DFT results

Within hybrid DFT (HSE06), Ti4FeMgO10 [#38] is found to have a net spin moment of 0.00 Bohr magnetons per atom.
TiSn9O20 [C2/m] was studied in DFT (r2SCAN), where its net spin moment equals 0.00 Bohr magnetons per atom.
Within DFT (r2SCAN), Sr2PbO4-type cadmium orthostannate is found to have a net spin moment of 0.00 Bohr magnetons per atom.
Within DFT (r2SCAN), iron monoaluminide (FeAl) [#123] is found to have a net spin moment of 0.00 Bohr magnetons per atom.
CaMg3Si4O12 [C2] was studied in DFT (r2SCAN), where its net spin moment equals 0.00 Bohr magnetons per atom.
BaErCuSe3 [Cmcm] was studied in hybrid DFT (HSE06) (remark: 4f moments left out), where its net spin moment equals 0.00 Bohr magnetons per atom.
Within r2SCAN+rVV10, BiKTe2 [#166] is found to have a net spin moment of 0.00 Bohr magnetons per atom.
BiGeSe [#12] was studied in r2SCAN+rVV10, where its net spin moment equals 0.00 Bohr magnetons per atom.
Cs3MnH5 [I4/mcm] was studied in DFT (r2SCAN), where its net spin moment equals 0.00 Bohr magnetons per atom.
Within DFT (PBEsol), MgSnO3 [R3c] is found to have a net spin moment of 0.00 Bohr magnetons per atom.
Within DFT (r2SCAN), Si2BP [I-42d] is found to have a net spin moment of 0.00 Bohr magnetons per atom.
2H-zinc(II) selenide was studied in DFT (r2SCAN), where its net spin moment equals 0.00 Bohr magnetons per atom.
Within DFT (r2SCAN), Ti4In2C [Pnnm] is found to have a net spin moment of 0.00 Bohr magnetons per atom.
RbScSe2 [R-3m] was studied in DFT (r2SCAN), where its net spin moment equals 0.00 Bohr magnetons per atom.
Within r2SCAN+rVV10, Cu2MgSiTe3S [Cm] is found to have a net spin moment of 0.00 Bohr magnetons per atom.
Ti3S4 [#12] was studied in DFT (r2SCAN) (remark: the magnetic order is undecided), where its net spin moment equals 0.17 Bohr magnetons per atom.